{"compound": "Ba4MgTe5", "space_group": "R-3m", "method": "PET-OMAD-S+D3(BJ) (machine-learned potential)", "lowest optical phonon at the zone centre (negative if imaginary) [cm⁻¹]": 36.63}
{"compound": "Sn3PbSi2", "space_group": "Imm2, orthorhombic", "system": "(100)-plane biaxial strain: +3.6%", "method": "PBEsol", "lowest optical phonon at the zone centre (negative if imaginary) [cm⁻¹]": 32.21}
{"compound": "LiCuSe", "space_group": "F-43m, cubic", "method": "PET-OMat-S (machine-learned potential)", "lowest optical phonon at the zone centre (negative if imaginary) [cm⁻¹]": 112.5}
{"compound": "Zn2Y2Cu2As3P", "space_group": "Cm, monoclinic", "system": "(001)-plane biaxial strain: -1%", "method": "r2SCAN", "lowest optical phonon at the zone centre (negative if imaginary) [cm⁻¹]": 69.71}
{"compound": "Sc4N2O3", "space_group": "C2/m, monoclinic", "method": "r2SCAN", "lowest optical phonon at the zone centre (negative if imaginary) [cm⁻¹]": 148.8, "mean lattice thermal conductivity at 300 K [W/(m K)]": 10.75, "mean lattice thermal conductivity at 300 K with a single isotope of each element [W/(m K)]": 10.75}
{"compound": "Al4As3Sb", "space_group": "Pmm2", "system": "at 6 GPa", "method": "PBEsol", "lowest optical phonon at the zone centre (negative if imaginary) [cm⁻¹]": 52.73, "mean lattice thermal conductivity at 300 K [W/(m K)]": 25.16, "mean lattice thermal conductivity at 300 K with a single isotope of each element [W/(m K)]": 25.39}
{"compound": "NbNi2", "space_group": "Cmcm, orthorhombic", "method": "HSE06", "remark": "doubtful", "lowest optical phonon at the zone centre (negative if imaginary) [cm⁻¹]": 33.73}
{"compound": "Ta5Ni2", "space_group": "I4/mmm", "system": "on the lattice of Ta5Pd2", "method": "SevenNet-0 (machine-learned potential)", "lowest optical phonon at the zone centre (negative if imaginary) [cm⁻¹]": 35.73}
{"compound": "AuCu2Sn", "space_group": "Amm2, orthorhombic", "method": "PET-OMat-S (machine-learned potential)", "lowest optical phonon at the zone centre (negative if imaginary) [cm⁻¹]": 24.63}
{"compound": "In5P2AsSb2", "space_group": "I-4m2, tetragonal", "method": "PBEsol", "lowest optical phonon at the zone centre (negative if imaginary) [cm⁻¹]": 31.09}
{"compound": "PtTi2S3Se3", "space_group": "P3m1, trigonal", "method": "r²SCAN+rVV10", "lowest optical phonon at the zone centre (negative if imaginary) [cm⁻¹]": 23.95}
{"compound": "LaGaSe2", "space_group": "P21", "method": "PBEsol", "lowest optical phonon at the zone centre (negative if imaginary) [cm⁻¹]": 20.99}
{"compound": "ZnSeO4 (zinc selenate)", "space_group": "I4_1/a, tetragonal", "system": "at the lattice parameters of ZnMoO4", "method": "rVV10", "lowest optical phonon at the zone centre (negative if imaginary) [cm⁻¹]": -35.57}
{"compound": "MgZn2S2Te", "space_group": "Imm2", "method": "PET-OMAD-S (machine-learned potential)", "lowest optical phonon at the zone centre (negative if imaginary) [cm⁻¹]": 57.49, "mean lattice thermal conductivity at 300 K [W/(m K)]": 8.541, "mean lattice thermal conductivity at 300 K with a single isotope of each element [W/(m K)]": 8.876}
{"compound": "Mg2CdHgTe4", "space_group": "I-4, tetragonal", "method": "BEEF-vdW", "lowest optical phonon at the zone centre (negative if imaginary) [cm⁻¹]": 31.02}
{"compound": "NbNi5", "space_group": "F-43m, cubic", "system": "pressure: 6 GPa", "method": "HSE06", "lowest optical phonon at the zone centre (negative if imaginary) [cm⁻¹]": 115.1}
{"compound": "Cr2FeAl", "space_group": "Pmmm, orthorhombic", "system": "(001)-plane biaxial strain: -1.2%", "method": "PET-OMat-S (machine-learned potential)", "lowest optical phonon at the zone centre (negative if imaginary) [cm⁻¹]": 136.1}
{"compound": "SnGe5S2Te4", "space_group": "Cm, monoclinic", "system": "+1% strain applied along the [100] axis", "method": "PET-MAD-S 1.6 (machine-learned potential)", "lowest optical phonon at the zone centre (negative if imaginary) [cm⁻¹]": 41.11}
{"compound": "WTi2SiC4", "space_group": "P3m1", "method": "PBEsol", "lowest optical phonon at the zone centre (negative if imaginary) [cm⁻¹]": 88.37}
{"compound": "In4GaP3As2", "space_group": "R3m, rhombohedral", "system": "uniaxially strained by +3% along [11-20], zero transverse strain", "method": "PBEsol", "lowest optical phonon at the zone centre (negative if imaginary) [cm⁻¹]": 33.74}
{"compound": "VPd3", "space_group": "Pm-3m, cubic", "system": "(111)-plane biaxial strain: +2.4%", "method": "SevenNet-0 (machine-learned potential)", "remark": "not the ground state", "lowest optical phonon at the zone centre (negative if imaginary) [cm⁻¹]": -53.38}
{"compound": "NbTaC2", "space_group": "P4mm, tetragonal", "method": "PET-OMAD-S (machine-learned potential)", "lowest optical phonon at the zone centre (negative if imaginary) [cm⁻¹]": 69.01}
{"compound": "LiSO3F (lithium fluorosulfonate)", "space_group": "C2/m, monoclinic", "system": "+1.5% (001) biaxial strain, out-of-plane dimension fixed", "method": "r²SCAN+D3(BJ)", "lowest optical phonon at the zone centre (negative if imaginary) [cm⁻¹]": 15.99}
{"compound": "bixbyite indium(III) oxide", "system": "(111)-plane biaxial strain: -1.5%", "method": "r2SCAN", "lowest optical phonon at the zone centre (negative if imaginary) [cm⁻¹]": 96.69, "mean electronic relative permittivity": 4.272, "long-wavelength refractive index (mean over directions)": 2.067, "measured": "unstrained In2O3 (Ia-3): electronic permittivity = 4.5, refractive index = 1.95 (at 1250 nm)"}